PBEsol ΔSCF on r2SCAN+rVV10 geometries gives a Si atom (bonded to 2 H and 2 I, and to O of the surface) of intact adsorbed SiH2I2 on hydroxylated α-Al2O3(0001) slab carrying 15.3 bridging OH groups per square nanometer of surface (surface coverage 0.73 nm⁻²) (remark: not checked against measurements) a core-level Si 2p3/2 binding-energy shift (relative to Si bonded to 2 H and 2 I in gaseous SiH2I2) of -2.18 eV.